1. LaScRuSi2 (I-4m2): r²SCAN field gradient Vzz (La) -1.07 ×10²¹ V/m², field gradient's asymmetry (La) 0.00, quadrupole coupling size (La) 5.35 MHz, highest NQR line (La) 1.15 MHz, field gradient Vzz (Sc) 1.36 ×10²¹ V/m², field gradient's asymmetry (Sc) 0.00
2. KAg2MoCl8 (P-1): r2SCAN+U+rVV10 field gradient Vzz (Mo) -10.2 ×10²¹ V/m², field gradient's asymmetry (Mo) 0.42, quadrupole coupling size (Mo) 5.42 MHz, highest NQR line (Mo) 1.58 MHz
3. Ag6AlF8 (P-3m1): r²SCAN field gradient Vzz (Ag) 6.51 ×10²¹ V/m², field gradient's asymmetry (Ag) 0.67, field gradient Vzz (Al) 0.03 ×10²¹ V/m²
4. VNi6Zn (P4/mmm): r²SCAN field gradient Vzz (V) 0.73 ×10²¹ V/m², field gradient's asymmetry (V) 0.00, quadrupole coupling size (V) 0.914 MHz, highest NQR line (V) 0.196 MHz, field gradient Vzz (Zn) 0.74 ×10²¹ V/m², field gradient's asymmetry (Zn) 0.00